DFT results

crystal; symmetry; system; method; remark; result
monoclinic hafnium dioxide; P21/c; Te substitutional on O (Te_O), on O bonded to 3 Hf at 2.08 Å on average, magnetization 1 μB per cell at charge +1 and 0 μB per cell at charge 0; HISS; "it has rearranged away from the named sites; one charge is never the lowest (negative U); such barriers missed their lab check, and real ones can be far lower"; "classical barrier to electron trapping by the defect in charge state +1, from configuration-coordinate curves 0.91 eV; Marcus barrier for conduction-band electron capture by the +1 charge state 1.15 eV"
wurtzite GaN; P63mc; Ga on N's site, net spin 1 μB at charge +3 and 2 μB at charge +2, in a metastable form at charge +2; hybrid DFT (HSE06); "one charge is never the lowest (negative U); one vibration describes it poorly; from an extrapolated curve; such barriers missed their lab check, and real ones can be far lower"; "classical barrier to electron trapping by the defect in charge state +3, from configuration-coordinate curves 0.27 eV; classical h⁺ capture barrier (CCD curve crossing, q_initial = +2) 0.08 eV"
silicon-I; -; substitutional Zn (Zn_Si), net spin moment: 1 μB for charge -1, 0 μB for charge -2; HISS; "this level is far from its measurements; such barriers missed their lab check, and real ones can be far lower"; "classical barrier to electron trapping by the defect in charge state -1, from configuration-coordinate curves 0.14 eV; Marcus barrier for conduction-band electron capture by the -1 charge state 0.20 eV; E_b (Marcus), hole capture, q = -2 0.50 eV"
4H-silicon carbide; -; F substitutional on C (F_C), C site with quasi-cubic stacking, spin magnetic moments of 1 μB in the 0 charge state and 0 μB in the -1 charge state, with the -1 state in a metastable atomic configuration; DFT (r2SCAN); "one charge would lose its carrier to a band; such barriers missed their lab check, and real ones can be far lower"; "classical barrier to electron trapping by the defect in charge state 0, from configuration-coordinate curves 0.16 eV; Marcus barrier for conduction-band electron capture by the 0 charge state 0.15 eV"